DFT results

InCrBr3 (P2_1/c), -1.5% biaxial strain in the (001) plane | rev-vdW-DF2 | largest spin moment on one atom: 3.640 μB | energy relative to the unstrained cell: 1.082 meV/atom | mean in-plane stress, positive in tension: -0.376 GPa
La3GdPt4Bi4 (P-43m) | PBE | largest spin moment on one atom: 6.958 μB
TiVO4 (P2_1/c), +1.5% biaxial strain in the (001) plane | WC | largest spin moment on one atom: 0.704 μB
BaYCuCoO5 (P4mm), +1% uniaxial strain along [100] | PBEsol | largest spin moment on one atom: 0.172 μB | energy relative to the unstrained cell: 0.708 meV/atom | uniaxial stress, positive in tension: 1.998 GPa